First-principles data

Within HSE06 + spin-orbit coupling, electrons in BaY₂ZnO₅ (Pnma) is found to have a Seebeck coefficient at 300 K and a carrier concentration of 1e+18 cm⁻³ of -518 μV/K, a Seebeck coefficient at 300 K and a carrier concentration of 1e+19 cm⁻³ of -325 μV/K, a Seebeck coefficient at 300 K and a carrier concentration of 1e+20 cm⁻³ of -164 μV/K and a Seebeck coefficient at 300 K and a carrier concentration of 1e+21 cm⁻³ of -39 μV/K.
Ca₂(Se₂O₅)(SeO₃) (P1̄) was studied in DFT (r2SCAN), where its specific heat capacity at constant volume c_V (T = 298 K) equals 0.562 J g⁻¹ K⁻¹.
Within r2SCAN+U, BaTiF₅ (C2/c) is found to have a mean on-site interatomic force constant (IFC) for Ba of 117 N/m, a mean on-site interatomic force constant (IFC) for Ti of 351 N/m and a mean on-site interatomic force constant (IFC) for F of 97 N/m.
Within DFT (r2SCAN), ZnPtF₆ (R3̄) is found to have a mean on-site interatomic force constant (IFC) for Zn of 164 N/m, a mean on-site interatomic force constant (IFC) for Pt of 832 N/m and a mean on-site interatomic force constant (IFC) for F of 162 N/m.